Within hybrid DFT (HSE06), Y2MgF8 (space group C2/m, #12) is found to have a calculated Eg (direct) of 9.57 eV and a calculated fundamental gap including spin–orbit effects of 9.57 eV. K2Ir(IO3)6 (space group R-3, #148) was studied in DFT (r2SCAN), where its calculated Eg (direct) equals 0.59 eV. Within GW (G0W0 from r2SCAN), thortveitite-type Mg2P2O7 is found to have a calculated Eg (direct) of 9.45 eV, a QP renormalization factor Z_VBM of 0.82 and a QP renormalization factor Z_CBM of 0.87. Within hybrid DFT (HSE06), SrVO3 (space group I4/mcm, #140) is found to have a calculated Eg (direct) of 1.47 eV. Within hybrid DFT (HSE06), Mg2CrN3 (space group Cmc21, #36) is found to have a calculated Eg (direct) of 1.75 eV. Within hybrid DFT (HSE06), LiP2 (space group P21/c, #14) is found to have a calculated Eg (direct) of 2.23 eV and a calculated fundamental gap including spin–orbit effects of 1.83 eV. Rb3Ca2UO6 (space group C2/m) was studied in r2SCAN+U, where its calculated Eg (direct) equals 2.79 eV and its calculated fundamental gap including spin–orbit effects equals 2.50 eV. C18H28CuN6O10 (space group P-1, #2) was studied in r2SCAN+rVV10, where its calculated Eg (direct) equals 0.67 eV. ordered In0.75Al0.25As (space group P-43m, #215) was studied in hybrid DFT (HSE06), where its calculated Eg (direct) equals 1.04 eV, its calculated fundamental gap including spin–orbit effects equals 0.92 eV and its calculated minimum vertical band gap in the presence of SOC equals 0.92 eV. Within DFT (r2SCAN), InWO4F (space group C2/m, #12) is found to have a calculated Eg (direct) of 5.03 eV and a calculated fundamental gap including spin–orbit effects of 5.01 eV. CoIn2Se4 (space group I-4, #82) was studied in hybrid DFT (HSE06), where its calculated Eg (direct) equals 2.18 eV. Cs2Ho2PuS6 (space group C2/m, #12) was studied in hybrid DFT (HSE06) (remark: 4f levels left out), where its calculated Eg (direct) equals 2.21 eV. Within hybrid DFT (HSE06), NaInNpCl6 (space group P-31c, #163) is found to have a calculated Eg (direct) of 2.16 eV. BaSn(SO4)2 (space group P-3) was studied in DFT (r2SCAN), where its calculated Eg (direct) equals 4.28 eV and its calculated fundamental gap including spin–orbit effects equals 4.16 eV. BiSb (space group R3m, #160) was studied in hybrid DFT (HSE06), where its calculated Eg (direct) equals 0.45 eV and its calculated fundamental gap including spin–orbit effects equals 0.00 eV. Within r2SCAN+rVV10, C13H9N3O4Se (space group P-1, #2) is found to have a calculated Eg (direct) of 2.37 eV.